First-principles data

LDA gives Co4Cu3Pd (#187) a net moment of 0.85 μB per atom. HSE06 gives Y2Co4Si3P (#99) (antiferromagnetic order between adjacent (100) planes) (remark: doubtful: a missing or small moment may come from starting with too little spin, or none) a net moment of 0.00 μB per atom. PBEsol predicts that AlB2-type chromium diboride (#191) ((0001)-plane biaxial strain: -1.5%) has a net moment of 0.25 μB per atom. PBEsol gives Sn3FeNi12 (#123) a net moment of 0.34 μB per atom.